With r2SCAN, we obtain for BFe3Mn3PSi (space group P-6) a volumetric mass density of 6.72 g/cm^3, an energy above the convex hull of competing phases of 26 meV per atom, a cohesion energy of 4.60 eV atom⁻¹ and a D(EF) of 0.43 per eV per atom. Calculations on Ag5BiCs12LiTa5Te24 (space group F222) with r2SCAN yield an E_f of -0.8 eV atom⁻¹. With r2SCAN, we obtain for Hf2OsSi2 (space group C2/m) a K0 of 190 GPa. With a fit to the RPA's screening (on r²SCAN's bands), we obtain for Al3CuN5P (space group C2221) a screening parameter μ of 1.42 Å⁻¹. Calculations on the (001) face of La5Se7 (space group C2/m) with RPBE yield a hydrogen adsorption energy calculated with the RPBE functional of -0.04 eV, a nitrogen adsorption energy calculated with the RPBE functional of 0.08 eV and a RPBE adsorption energy of H relative to that of N of -0.12 eV. Calculations on TeZr35 (space group P-6m2) with r2SCAN yield an E_f of 0.0 eV atom⁻¹. Calculations on O4TiV (space group I41md) with r²SCAN+U (remark: the magnetic order is undecided) yield a net magnetic moment μ of 0.2 Bohr magnetons per atom. Calculations on In2N4SnZn (space group I-42m) with HSE06 yield a theoretical band-gap energy of 0.8 eV. Calculations on Al2Ba2La8O3Te2 (space group I4/mmm) with r²SCAN+rVV10 (remark: the magnetic order is undecided) yield a net magnetic moment μ of 0.0 Bohr magnetons per atom. Calculations on the (213) surface of TiTaCo (space group I4mm) with PBEsol yield an E_surf of 2.7 J m⁻². Calculations on La3MoO7 (space group P212121) with r²SCAN+U yield a net magnetic moment μ of 0.0 Bohr magnetons per atom. Calculations on Sc3Zr2Bi3 (space group P63/mcm) with r²SCAN+rVV10 yield a shear modulus of 41 GPa and an E-modulus of 106 GPa.